Calculated properties

Within r2SCAN, harmonic, KZnAs (space group P6̄m2) (element: K) is found to have a one-dimensional root-mean-square displacement of potassium at 298 K from r2SCAN of 0.140 Å.
TlAlSBr2 (space group P21) was studied in r2SCAN+rVV10, where its mean atomic volume equals 29.4 Å3/atom.
Within r²SCAN, YMgFeCo (space group Pmma) is found to have an enthalpy of formation of -0.09 eV/atom.
Within PBE, HoTa4C5 (space group R-3m) (remark: 4f moments left out) is found to have a net magnetization of 0.00 Bohr magnetons per atom.